Calculated properties

crystal, space group, functional, polycrystalline shear modulus in the Voigt-Reuss-Hill approximation [GPa], VRH-averaged elastic modulus E [GPa], elastic stiffness coefficient c11 [GPa], elastic stiffness coefficient c12 [GPa], elastic stiffness coefficient c13 [GPa], elastic stiffness coefficient c33 [GPa]
ordered ZnSe₀.₅Te₀.₅, P3m1, MACE-MPA-0+D3(BJ) (machine-learned potential), 20.25, 54.04, 84.50, 45.45, 31.50, 103.9